First-principles data

Q: What does r2SCAN ΔSCF give for a P-on-In antisite defect (P_{In}) in zinc-blende indium monophosphide (F-43m, no. 216) (charge +2, atom: P with 4 P at 2.25 Å, part of the defect) (remark: such values missed their lab check, which had only other elements; one k-point can split like atoms by about 0.3 eV)?
A: The core-level P 2p binding-energy shift (relative to the perfect crystal) is 3.77 eV, the initial-state part of the P 2p shift (relative to the perfect crystal) is 3.63 eV and the final-state (screening) part of the P 2p shift (relative to the perfect crystal) is 0.14 eV.

Q: What does HSE06 ΔSCF on r2SCAN geometries give for the Al-P pair (Al_{Ge}–P_{Ge}) in diamond-cubic germanium (at the measured lattice, charge 0, atom: P with 3 Ge at 2.40 to 2.41 Å and 1 Al at 2.41 Å, part of the defect) (remark: such values missed their lab check, which had only other elements; one k-point can split like atoms by about 0.3 eV)?
A: The core-level P 2p binding-energy shift (relative to P on Ge's site at charge +1) is -0.53 eV.

Task: estimate the r2SCAN ΔSCF result for the O-P pair (O_{S}–P_{S}) in 2H-moly disulfide (2H polytype, at the measured lattice, charge -1, atom: P with 3 Mo at 2.44 Å and 1 O at 2.81 Å, part of the defect) (remark: such values missed their lab check, which had only other elements).
Answer: core-level P 2p binding-energy shift (relative to P on S's site at charge -1) 0.00 eV, initial-state part of the P 2p shift (relative to P on S's site at charge -1) 0.01 eV and final-state (screening) part of the P 2p shift (relative to P on S's site at charge -1) -0.01 eV

Task: estimate the r2SCAN ΔSCF result for the B-P pair (B_{Ge}–P_{Ge}) in zinc-blende Si0.5Ge0.5 (an ordered alloy, charge 0, atom: P with 4 Si at 2.34 to 2.42 Å, part of the defect) (remark: such values missed their lab check, which had only other elements; one k-point can split like atoms by about 0.3 eV).
Answer: core-level P 2p binding-energy shift (relative to P on Ge's site at charge +1) -0.34 eV, initial-state part of the P 2p shift (relative to P on Ge's site at charge +1) -0.32 eV and final-state (screening) part of the P 2p shift (relative to P on Ge's site at charge +1) -0.02 eV

Q: What does r2SCAN ΔSCF give for O on C's site next to P on Si's site in 4H-SiC (P63mc) (4H polytype, charge +1, on the Si site with 4 C at 1.88 to 1.89 Å and the C site with 4 Si at 1.88 to 1.90 Å, atom: P with 3 C at 1.84 to 1.85 Å, part of the defect) (remark: such values missed their lab check, which had only other elements)?
A: The core-level P 2p binding-energy shift (relative to P on Si's site at charge +1) is -2.20 eV, the initial-state part of the P 2p shift (relative to P on Si's site at charge +1) is -2.05 eV and the final-state (screening) part of the P 2p shift (relative to P on Si's site at charge +1) is -0.15 eV.

Q: What does r2SCAN ΔSCF give for O on N's site next to P on Si's site in beta-Si3N4 (P63/m) (charge -2, on the N site with 3 Si at 1.73 Å, atom: P with 2 N at 1.79 to 1.80 Å and 1 Si at 2.22 Å, part of the defect) (remark: such values missed their lab check, which had only other elements)?
A: The core-level P 2p binding-energy shift (relative to P on Si's site at charge +1) is -6.56 eV, the initial-state part of the P 2p shift (relative to P on Si's site at charge +1) is -6.27 eV and the final-state (screening) part of the P 2p shift (relative to P on Si's site at charge +1) is -0.29 eV.

Task: estimate the HSE06 ΔSCF on r2SCAN geometries result for the P-vacancy pair (P_{N}–Va_{N}) in wurtzite gallium mononitride (P6_3mc, no. 186) (charge +1, atom: P with 4 Ga at 2.21 to 2.23 Å, part of the defect) (remark: such values missed their lab check, which had only other elements).
Answer: core-level P 2p binding-energy shift (relative to P on Ga's site at charge +2) -5.85 eV